Relaxed structures from a DFT study of an O vacancy near the interface of Al2O3 on In0.5Ga0.5As(110)

They can include metastable forms and reference structures, such as a clean host or a free molecule. Learned potentials proposed many of the starting structures, and made any amorphous part.

A periodic cell (Al60As54Ga30H4In24O89, charge +2), relaxed in r2SCAN:
261
Lattice="11.849 0 0 0 12.4576 0 0.4713 -0.3127 30.4117" pbc="T T T"
As 7.405 8.218 0.137
As 1.749 12.295 0.147
Ga 3.1 10.184 0.229
As 1.973 3.994 0.259
As 1.807 7.996 0.283
As 7.864 4.111 0.427
Ga 3.407 6.055 0.512
Ga 9.103 1.871 0.61
Ga 8.916 6.403 0.643
Ga 8.924 10.033 0.715
Ga 3.004 1.844 0.767
As 7.737 12.263 0.767
H 8.536 12.293 2.055
In 0.23 4.037 2.342
As 4.409 10.14 2.376
In 0.283 12.245 2.379
In 6.21 4.053 2.511
As 10.47 6.114 2.505
In 0.262 8.143 2.461
In 6.146 8.169 2.452
As 10.56 1.909 2.551
As 4.555 1.996 2.611
As 4.573 6.08 2.632
As 10.488 10.192 2.579
In 5.891 12.244 2.692
As 1.743 4.039 4.515
Ga 3.113 10.23 4.546
As 1.776 12.317 4.538
Ga 9.076 1.918 4.616
As 7.74 4.003 4.613
Ga 3.162 6.077 4.649
Ga 9.081 6.098 4.621
As 1.788 8.143 4.57
As 7.704 8.169 4.559
Ga 9.068 10.238 4.649
As 7.661 12.301 4.643
Ga 3.106 1.967 4.654
In 0.15 4.021 6.634
As 4.493 10.249 6.606
In 0.179 12.327 6.648
As 10.418 1.931 6.68
As 4.475 1.959 6.71
In 6.102 4.018 6.696
As 4.5 6.091 6.7
As 10.414 6.102 6.687
In 0.159 8.177 6.652
In 6.096 8.174 6.66
As 10.421 10.259 6.69
In 6.077 12.336 6.749
As 1.721 4.042 8.737
As 1.74 8.193 8.728
As 7.681 8.191 8.745
Ga 3.112 10.264 8.697
As 1.748 12.342 8.737
Ga 3.09 1.976 8.792
Ga 9.043 1.96 8.775
As 7.681 4.032 8.779
Ga 3.097 6.112 8.75
Ga 9.039 6.115 8.779
Ga 9.035 10.275 8.76
As 7.671 12.35 8.81
As 4.491 10.276 10.742
In 11.991 -0.102 10.832
As 4.472 6.119 10.789
In 6.067 8.191 10.828
In 11.987 8.214 10.828
As 10.371 10.285 10.823
In 6.046 -0.08 10.889
As 4.442 1.981 10.871
As 10.383 1.975 10.853
In 6.061 4.041 10.861
In 11.99 4.043 10.856
As 10.392 6.125 10.857
Ga 3.114 6.143 12.846
Ga 3.163 10.289 12.825
Ga 8.913 10.323 12.839
As 1.76 -0.122 12.901
Ga 8.98 1.996 12.926
As 1.766 4.064 12.924
Ga 8.99 6.139 12.927
As 1.762 8.226 12.877
As 7.613 8.199 12.94
As 7.585 -0.046 12.996
Ga 3.108 1.972 12.987
As 7.606 4.075 12.978
In 11.848 -0.135 14.847
As 10.459 2.033 14.918
In 11.933 8.301 14.904
As 10.258 10.271 14.854
As 4.553 10.366 14.863
In 12.036 4.094 15.013
As 4.365 6.15 14.968
As 10.414 6.157 14.968
In 5.997 8.2 15.037
As 4.44 1.97 15.132
In 5.977 4.065 15.078
In 6.223 -0.037 15.301
Ga 2.597 6.466 16.681
Ga 2.986 10.278 16.728
As 1.594 -0.104 16.918
As 7.891 3.88 16.94
Ga 8.926 10.274 16.934
Ga 2.781 2.023 16.993
Ga 8.996 6.066 16.984
As 1.33 8.468 17.132
Ga 9.492 1.847 17.19
As 7.552 8.092 17.193
As 1.481 4.256 17.311
As 7.804 -0.01 17.438
H 3.924 10.354 18.001
H 7.163 3.957 18.263
O 3.599 6.684 18.311
O 10.311 9.971 18.333
O 10.739 2.788 18.411
O 9.953 5.554 18.837
O 3.392 1.456 18.9
Al 11.277 4.396 19.011
O 10.406 0.454 19.104
O 5.04 4.085 19.139
Al 10.965 11.338 19.227
Al 2.091 0.145 19.268
Al 3.852 5.315 19.352
Al 3.855 7.876 19.582
O 5.154 9.057 19.633
Al 7.019 8.457 19.654
O 8.025 9.885 19.745
Al 9.707 9.111 19.775
O 0.774 11.175 19.756
Al 11.112 1.815 19.931
O 8.741 7.662 19.924
Al 4.038 2.703 19.959
O 6.243 11.589 20.127
O 1.067 1.364 20.24
O 2.816 4.115 20.162
Al 9.002 6.019 20.251
O 3.187 11.317 20.279
Al 6.248 4.029 20.445
O 0.746 5.755 20.423
O 2.291 8.404 20.373
Al 4.834 10.636 20.389
O 5.909 2.315 20.462
O 4.548 6.517 20.509
O 7.355 5.395 20.577
Al 1.885 10.143 20.58
O 10.889 3.618 20.703
Al 6.271 0.692 20.829
O 11.222 8.517 20.772
O 10.048 10.759 20.816
Al 8.068 11.223 20.807
Al 0.792 7.428 20.915
O 8.008 0.551 21.148
Al 1.742 4.685 21.421
O 6.687 7.98 21.444
Al 5.929 6.353 21.638
O 10.648 1.242 21.718
Al 1.835 1.816 21.732
O 3.516 2.206 21.665
O 9.853 5.924 21.89
O 5.464 4.521 21.979
Al 11.16 10.011 22.021
O 5.191 0.445 22.151
Al 8.984 1.444 22.238
Al 10.226 4.197 22.247
O 1.162 9.998 22.194
O 4.935 10.226 22.172
O 1.109 3.275 22.413
O 7.695 10.537 22.462
O 8.732 3.186 22.612
Al 6.407 9.28 22.596
O 2.685 5.461 22.681
O 0.548 7.116 22.73
Al 10.6 7.274 22.894
O 1.375 0.632 23.003
Al 4.738 2.029 23.014
Al 11.433 0.459 23.077
O 5.178 6.651 23.201
O 10.373 8.968 23.224
Al 4.688 11.646 23.32
Al 4.347 5.063 23.391
O 11.042 11.29 23.38
O 8.908 0.479 23.73
Al 1.917 9.648 23.761
O 6.42 2.063 23.857
O 11.07 4.265 23.887
Al 1.954 6.55 23.91
O 2.836 8.166 23.887
Al 7.892 11.437 24.005
Al 0.498 2.991 24.084
Al 7.576 3.395 24.079
O 4.205 3.454 24.113
O 3.977 0.817 24.192
O 6.08 8.793 24.247
O 3.152 10.893 24.177
O 6.187 11.784 24.306
O 11.176 1.63 24.376
O 10.048 6.82 24.546
Al 4.482 7.676 24.455
Al 2.255 0.711 24.563
O 6.859 4.807 24.667
Al 10.689 10.072 24.664
O 1.922 2.419 25.024
O 3.607 6.048 24.956
O 0.663 9.677 24.986
O 8.814 10.346 25.031
Al 11.167 5.565 25.108
Al 6.081 0.877 25.224
Al 9.48 1.343 25.22
O 0.975 5.87 25.187
O 8.778 2.979 25.337
Al 3.624 2.887 25.68
O 7.718 0.569 25.969
Al 6.505 8.546 25.95
Al 3.199 11.044 25.985
O 2.019 -0.095 26.096
O 7.469 7.034 26.082
Al 9.218 7.032 26.134
O 4.777 8.221 26.214
O 5.03 1.87 26.331
Al 6.757 5.349 26.306
O 10.729 10.231 26.46
O 4.781 11.303 26.463
O 10.261 5.647 26.66
Al 3.657 5.674 26.695
O 10.106 1.476 26.843
Al 8.924 10.098 26.836
O 2.457 9.745 26.927
Al 0.611 9.869 26.863
O 2.979 3.995 26.96
O 7.07 9.811 27.048
Al 8.935 3.102 27.134
O 5.277 5.471 27.087
O 9.385 8.338 27.29
O 7.695 4.37 27.486
O 2.897 7.012 27.627
Al 3.697 8.621 27.565
Al 7.876 0.379 27.732
O 12.168 8.269 27.838
Al 5.692 10.741 27.808
Al 1.732 0.354 27.92
O 0.946 2.066 27.979
O 0.448 11.49 27.955
O 9.03 11.513 27.963
Al 4.977 1.295 28.069
O 3.35 0.842 28.234
Al 11.066 1.915 28.22
O 10.368 3.556 28.246
O 6.238 -0.083 28.31
O 8.017 2.032 28.253
Al 1.832 3.638 28.3
O 0.828 5.218 28.258
Al 10.898 5.221 28.267
Al 1.372 6.968 28.522
Al 10.552 8.272 28.641
O 4.609 9.625 28.744
Al 10.678 11.513 28.759
Al 6.958 3.376 28.88
O 5.437 2.625 29.058
O 10.549 6.592 29.306
O 10.671 0.748 29.467
O 10.515 9.85 29.473
H 4.881 5.781 29.73

A periodic cell (Al60As54Ga30H4In24O89, charge +2), relaxed in r2SCAN:
261
Lattice="11.849 0 0 0 12.4576 0 0.4713 -0.3127 30.4117" pbc="T T T"
As 1.773 8.304 0.026
As 2.049 4.241 0.13
As 7.412 8.299 0.134
Ga 3.175 10.293 0.222
Ga 3.531 2.268 0.305
As 7.759 4.127 0.405
Ga 3.362 6.418 0.387
Ga 9.051 1.911 0.649
Ga 8.874 6.435 0.607
Ga 9.021 10.016 0.72
As 7.79 12.262 0.783
H 8.628 12.289 2.047
In 0.453 0.019 2.096
In 0.325 4.181 2.231
In 0.388 8.287 2.291
As 10.533 6.251 2.409
In 6.155 8.311 2.445
As 4.479 10.331 2.367
As 10.639 2.057 2.47
As 4.609 2.167 2.498
In 6.21 4.227 2.547
As 4.555 6.248 2.539
As 10.651 10.368 2.489
In 5.953 12.427 2.678
As 1.826 -0.006 4.377
As 1.786 4.178 4.446
Ga 3.146 2.107 4.527
As 1.814 8.267 4.495
As 7.793 8.323 4.496
Ga 3.154 10.349 4.482
As 7.737 -0.003 4.613
Ga 9.152 2.058 4.572
As 7.822 4.161 4.576
Ga 3.206 6.223 4.585
Ga 9.174 6.247 4.551
Ga 9.167 10.402 4.57
In 0.237 -0.007 6.525
As 4.514 2.075 6.614
As 10.478 2.055 6.641
In 0.209 4.147 6.575
In 6.154 4.132 6.641
As 4.556 6.213 6.641
As 10.468 6.225 6.647
In 0.212 8.298 6.591
In 6.161 8.299 6.593
As 4.533 10.365 6.554
As 10.478 10.385 6.643
In 6.121 -0.003 6.701
As 1.79 -0.02 8.649
Ga 3.16 10.36 8.646
Ga 3.14 2.069 8.719
Ga 9.085 2.054 8.73
As 1.774 4.141 8.69
As 7.718 4.125 8.739
Ga 3.152 6.214 8.701
Ga 9.079 6.21 8.734
As 1.784 8.29 8.684
As 7.72 8.29 8.706
Ga 9.077 10.376 8.718
As 7.705 -0.01 8.775
As 4.521 10.351 10.711
In 0.183 -0.029 10.761
As 10.424 2.049 10.811
As 4.47 2.051 10.833
In 0.184 4.119 10.808
In 6.093 4.113 10.818
As 4.503 6.193 10.767
As 10.426 6.197 10.827
In 0.176 8.287 10.786
In 6.103 8.265 10.792
As 10.406 10.359 10.795
In 6.082 -0.007 10.859
Ga 3.133 6.196 12.827
Ga 3.186 10.339 12.791
Ga 8.951 10.368 12.827
As 1.772 -0.075 12.864
Ga 9.015 2.044 12.881
As 1.784 4.113 12.906
As 7.637 4.123 12.943
Ga 9.028 6.191 12.905
As 7.639 8.245 12.922
As 1.78 8.278 12.859
As 7.619 0.003 12.976
Ga 3.126 2.016 12.957
In 11.866 -0.114 14.828
As 4.585 10.398 14.827
As 10.467 2.055 14.894
In 11.986 8.338 14.922
As 10.276 10.285 14.869
In 5.98 4.082 15.021
In 12.048 4.118 14.998
As 4.37 6.17 14.965
As 10.438 6.197 14.976
In 6.01 8.22 15.018
As 4.443 1.986 15.125
In 6.25 -0.013 15.281
Ga 2.621 6.463 16.713
Ga 3.072 10.318 16.729
As 1.603 -0.117 16.919
As 7.859 3.888 16.913
Ga 8.921 10.242 16.948
Ga 2.784 2.008 17.01
Ga 8.971 6.067 16.96
Ga 9.433 1.845 17.13
As 7.524 8.08 17.217
As 1.413 8.506 17.151
As 1.464 4.245 17.331
As 7.8 -0.033 17.449
H 4.041 10.462 17.977
H 7.1 3.979 18.217
O 10.69 2.691 18.402
O 3.594 6.617 18.371
O 10.271 9.88 18.38
O 9.903 5.483 18.869
O 3.375 1.406 18.952
Al 11.205 4.297 18.971
O 10.378 0.358 19.16
O 5.011 4.029 19.222
Al 2.077 0.091 19.276
Al 10.936 11.249 19.263
Al 3.8 5.241 19.415
Al 3.818 7.802 19.654
Al 6.97 8.386 19.71
O 5.108 8.994 19.693
Al 9.653 9.039 19.828
O 7.971 9.817 19.809
O 0.751 11.093 19.767
Al 11.089 1.732 19.936
Al 4.016 2.631 20.032
O 8.685 7.587 19.988
O 2.783 4.029 20.232
O 6.205 11.557 20.2
O 1.046 1.282 20.266
Al 8.953 5.935 20.287
O 3.162 11.264 20.307
O 2.264 8.35 20.438
Al 4.805 10.585 20.437
O 5.872 2.246 20.525
Al 6.194 3.96 20.544
O 0.774 5.719 20.519
O 4.47 6.44 20.607
Al 1.866 10.091 20.611
O 10.892 3.553 20.687
O 7.308 5.314 20.669
Al 6.233 0.641 20.948
O 11.179 8.416 20.858
O 10.016 10.67 20.853
Al 8.023 11.173 20.85
Al 0.786 7.373 21
O 7.979 0.499 21.207
Al 1.708 4.598 21.486
O 6.618 7.901 21.509
O 10.627 1.187 21.739
Al 5.856 6.275 21.738
Al 1.809 1.728 21.762
O 3.488 2.146 21.76
O 9.853 5.847 21.909
O 5.393 4.432 22.081
Al 11.142 9.954 22.057
Al 10.284 4.138 22.25
O 1.154 9.958 22.234
O 4.906 10.195 22.23
O 5.169 0.404 22.287
Al 8.972 1.389 22.284
O 1.034 3.169 22.431
O 7.636 10.484 22.511
Al 6.356 9.219 22.647
O 8.795 3.145 22.66
O 2.583 5.325 22.831
O 0.51 7.044 22.829
Al 10.553 7.237 22.885
O 1.347 0.548 23.04
Al 11.406 0.394 23.088
Al 4.68 1.989 23.156
O 5.12 6.548 23.311
O 10.352 8.919 23.259
O 11.003 11.235 23.392
Al 4.683 11.596 23.434
Al 4.274 4.95 23.525
O 8.873 0.409 23.764
O 6.468 2.038 23.838
Al 1.927 9.624 23.802
O 2.81 8.119 23.893
O 11.167 4.276 23.952
Al 1.918 6.547 23.971
Al 0.468 2.886 24.119
Al 7.617 3.375 24.096
Al 7.877 11.353 24.057
O 3.904 0.768 24.325
O 4.183 3.354 24.321
O 6.017 8.732 24.3
O 3.247 10.755 24.3
O 11.122 1.562 24.389
O 9.963 6.778 24.536
Al 4.432 7.636 24.523
O 6.17 11.735 24.46
Al 2.173 0.676 24.628
O 6.933 4.794 24.694
Al 10.671 10.025 24.681
O 3.511 6.012 25.009
O 0.652 9.645 24.993
O 8.786 10.23 25.041
O 1.83 2.355 25.091
Al 11.074 5.564 25.146
Al 6.304 0.903 25.234
Al 9.48 1.247 25.277
O 8.752 2.883 25.381
O 0.834 6.226 25.441
O 7.847 0.428 26.023
Al 3.623 2.603 25.952
Al 6.434 8.482 26.014
O 7.413 6.992 26.143
Al 9.148 7.038 26.132
Al 3.163 10.988 26.083
O 1.853 12.184 26.06
Al 6.771 5.273 26.346
O 4.694 8.234 26.287
O 5.381 1.853 26.379
O 10.711 10.293 26.446
Al 3.714 5.573 26.71
O 10.14 5.618 26.668
Al 8.916 10.066 26.849
O 10.085 1.431 26.905
O 2.957 3.997 26.943
Al 0.586 9.931 26.858
O 4.554 11.575 26.889
O 2.423 9.674 26.99
O 7.014 9.804 27.021
O 5.31 5.466 27.14
Al 8.853 2.985 27.191
Al 1.098 6.697 27.203
O 9.363 8.334 27.284
O 3.214 1.422 27.421
O 7.573 4.201 27.527
O 2.798 6.886 27.491
O 12.061 8.177 27.562
Al 3.578 8.504 27.732
Al 7.891 0.255 27.815
Al 1.72 0.435 27.851
Al 4.895 0.953 27.876
O 0.646 5.099 27.929
Al 5.682 10.645 27.901
O 0.853 2.084 28.033
O 9.038 11.41 28.041
O 0.445 11.497 28.011
Al 1.776 3.639 28.236
O 7.943 1.909 28.314
Al 11.003 1.884 28.299
O 10.235 3.495 28.317
Al 10.759 5.147 28.29
O 6.294 -0.228 28.414
Al 10.591 8.207 28.609
O 4.645 9.508 28.78
Al 10.694 11.471 28.814
Al 6.811 3.171 28.914
O 5.294 2.238 29.159
O 10.462 6.544 29.279
O 10.646 0.7 29.525
O 10.606 9.771 29.453
H 4.934 6.077 29.682
As 2.675 -0.154 30.227

A periodic cell (Al60As54Ga30H4In24O89, charge +2), relaxed in r2SCAN:
261
Lattice="11.849 0 0 0 12.4576 0 0.4713 -0.3127 30.4117" pbc="T T T"
As 7.41 8.206 0.107
As 1.67 12.279 0.202
As 1.938 3.99 0.27
As 1.798 7.998 0.308
Ga 3.044 10.214 0.301
As 7.885 4.077 0.386
Ga 3.388 6.041 0.511
Ga 9.118 1.836 0.578
Ga 8.913 6.383 0.604
Ga 8.927 10.032 0.68
Ga 2.94 1.818 0.782
As 7.742 12.249 0.77
H 8.529 12.272 2.065
In 0.206 4.027 2.351
In 6.15 8.155 2.426
As 4.411 10.129 2.391
In 0.251 12.223 2.436
As 10.542 1.897 2.545
In 6.211 4.031 2.469
As 10.45 6.104 2.486
In 0.239 8.133 2.478
As 4.535 1.989 2.591
As 4.578 6.064 2.614
As 10.46 10.172 2.577
In 5.881 12.245 2.682
As 1.735 4.029 4.51
Ga 9.059 1.909 4.604
Ga 3.101 1.958 4.649
As 7.721 3.992 4.59
Ga 3.159 6.064 4.636
Ga 9.062 6.088 4.606
As 1.783 8.131 4.571
As 7.684 8.157 4.551
Ga 3.107 10.219 4.557
Ga 9.045 10.225 4.645
As 1.772 12.305 4.563
As 7.644 12.293 4.64
In 0.142 4.013 6.628
In 0.147 8.167 6.65
As 4.484 10.239 6.614
As 10.407 1.923 6.665
As 4.464 1.95 6.708
In 6.09 4.01 6.679
As 4.487 6.081 6.694
As 10.401 6.092 6.67
In 6.083 8.162 6.658
As 10.406 10.249 6.685
In 0.165 12.317 6.662
In 6.066 12.328 6.748
As 1.711 4.035 8.732
Ga 3.085 6.106 8.746
As 1.726 8.185 8.727
As 7.671 8.182 8.741
Ga 3.099 10.255 8.7
As 1.737 12.333 8.746
Ga 3.079 1.967 8.791
Ga 9.034 1.953 8.756
As 7.671 4.024 8.76
Ga 9.029 6.106 8.765
Ga 9.025 10.267 8.76
As 7.663 12.343 8.806
As 4.482 10.269 10.741
In 11.978 -0.11 10.84
As 10.374 1.969 10.83
In 6.05 4.036 10.841
As 4.463 6.115 10.785
As 10.381 6.118 10.844
In 6.061 8.186 10.826
In 11.975 8.208 10.829
As 10.358 10.277 10.829
In 6.038 -0.088 10.885
As 4.435 1.973 10.868
In 11.981 4.037 10.85
Ga 3.107 6.144 12.846
Ga 3.158 10.285 12.826
As 1.754 -0.128 12.905
Ga 8.967 1.99 12.891
As 1.764 4.061 12.914
Ga 8.978 6.137 12.91
As 1.755 8.225 12.875
As 7.599 8.196 12.944
Ga 8.907 10.316 12.854
As 7.576 -0.052 12.992
Ga 3.1 1.964 12.987
As 7.594 4.07 12.955
In 11.85 -0.14 14.857
As 10.456 2.027 14.861
As 10.411 6.161 14.94
In 11.942 8.297 14.914
As 10.263 10.265 14.872
As 4.543 10.368 14.867
In 5.948 4.062 15.042
In 12.025 4.092 14.993
As 4.347 6.154 14.975
As 4.428 1.957 15.134
In 5.99 8.205 15.052
In 6.227 -0.046 15.306
Ga 2.589 6.463 16.71
Ga 2.982 10.281 16.739
As 7.87 3.9 16.879
Ga 8.981 6.086 16.941
As 1.578 -0.108 16.951
Ga 2.775 2.016 17.006
Ga 8.954 10.265 16.969
Ga 9.428 1.861 17.09
As 7.553 8.113 17.2
As 1.329 8.469 17.153
As 1.455 4.246 17.298
As 7.813 -0.016 17.445
H 3.933 10.365 18.006
H 7.153 3.946 18.206
O 10.7 2.701 18.331
O 3.626 6.677 18.32
O 10.334 9.948 18.397
O 9.941 5.539 18.75
O 3.414 1.464 18.915
Al 11.199 4.312 18.876
O 10.374 0.413 19.203
O 5.118 4.082 19.152
Al 2.11 0.163 19.296
Al 10.986 11.323 19.279
Al 3.94 5.321 19.358
Al 3.88 7.877 19.59
O 5.192 9.045 19.602
Al 7.041 8.466 19.681
Al 9.721 9.108 19.848
O 8.054 9.885 19.839
O 0.796 11.179 19.812
Al 11.099 1.805 19.924
O 8.753 7.658 19.875
Al 4.095 2.706 19.965
O 2.869 4.119 20.103
O 6.279 11.583 20.133
O 1.076 1.397 20.245
Al 9.028 6.02 20.188
Al 4.87 10.626 20.348
O 3.221 11.328 20.277
O 0.848 5.827 20.441
O 2.329 8.431 20.399
O 5.946 2.3 20.484
Al 6.318 4.013 20.468
O 7.397 5.397 20.547
O 4.602 6.533 20.519
O 10.837 3.614 20.603
Al 1.932 10.166 20.623
Al 6.28 0.671 20.863
O 11.176 8.417 20.941
O 10.096 10.735 20.876
Al 8.1 11.211 20.919
Al 0.86 7.45 20.994
O 8.012 0.529 21.218
Al 1.817 4.719 21.36
O 6.731 8 21.487
Al 1.862 1.894 21.723
O 3.549 2.277 21.687
Al 5.975 6.371 21.664
O 10.676 1.295 21.758
O 9.864 5.935 21.812
O 5.536 4.537 21.979
O 5.097 0.409 22.1
Al 10.128 4.178 22.143
Al 11.193 10.073 22.111
O 4.941 10.166 22.111
O 1.183 9.968 22.224
Al 9.004 1.424 22.274
O 1.142 3.369 22.377
O 8.634 3.152 22.552
O 2.787 5.445 22.633
Al 6.462 9.335 22.641
O 7.739 10.599 22.577
O 0.58 7.078 22.814
Al 10.62 7.353 22.771
O 1.488 0.66 22.965
Al 4.752 1.975 23.042
Al 11.556 0.551 23.079
O 5.201 6.619 23.248
Al 4.629 11.568 23.226
O 10.421 9.027 23.3
Al 4.418 5.019 23.363
O 11.131 11.383 23.438
O 9.009 0.564 23.836
O 10.86 4.188 23.755
Al 1.908 9.592 23.805
O 6.378 1.928 23.895
Al 1.987 6.409 23.894
O 2.792 8.09 23.919
Al 7.517 3.267 24.083
Al 0.668 3.385 24.119
O 4.269 3.446 24.123
O 3.987 0.762 24.234
O 3.188 10.794 24.168
Al 7.841 11.601 24.232
O 6.075 11.659 24.214
O 6.059 8.771 24.251
O 11.432 1.762 24.377
O 10.069 6.838 24.447
Al 4.465 7.668 24.455
Al 2.242 0.853 24.577
O 6.859 4.722 24.662
Al 10.69 10.156 24.714
O 0.935 5.205 24.853
Al 11.048 5.468 24.935
O 2.016 2.538 25.028
O 3.53 6.025 24.997
O 0.657 9.687 25.031
Al 9.828 1.529 25.108
O 8.839 10.388 25.064
Al 5.755 0.62 25.308
O 8.798 2.946 25.316
Al 3.671 2.982 25.718
O 7.446 0.275 25.933
Al 6.498 8.526 25.944
Al 3.221 11.107 25.937
O 7.498 7.028 26.022
Al 9.249 7.067 26.039
O 2.034 -0.036 26.071
O 4.759 8.227 26.211
Al 6.793 5.341 26.269
O 4.945 1.88 26.389
O 4.801 11.528 26.423
O 10.741 10.306 26.529
O 10.298 5.669 26.556
Al 3.692 5.715 26.745
O 10.125 1.43 26.801
Al 8.902 10.117 26.842
O 2.494 9.814 26.905
Al 0.637 9.913 26.881
O 3.019 4.051 27.027
O 7.032 9.817 27.028
Al 8.909 3.071 27.094
O 5.324 5.531 27.059
O 9.399 8.351 27.223
O 7.711 4.365 27.464
O 2.879 7.046 27.638
Al 3.686 8.652 27.559
Al 7.792 0.334 27.654
O 12.192 8.292 27.823
Al 5.667 10.793 27.777
Al 1.74 0.387 27.896
O 0.953 2.092 27.954
O 0.487 11.523 27.959
O 8.982 11.521 27.972
Al 4.948 1.313 28.126
Al 11.07 1.919 28.183
O 7.969 1.995 28.15
O 10.36 3.557 28.16
O 0.823 5.242 28.22
Al 10.89 5.23 28.18
O 3.336 0.811 28.347
Al 1.826 3.668 28.309
O 6.196 -0.074 28.387
Al 1.361 6.987 28.558
Al 10.553 8.285 28.589
O 4.596 9.681 28.684
Al 10.667 11.515 28.68
Al 6.966 3.362 28.846
O 5.43 2.664 29.072
O 10.543 6.596 29.228
O 10.666 0.751 29.422
O 10.506 9.857 29.43
H 4.826 5.773 29.699
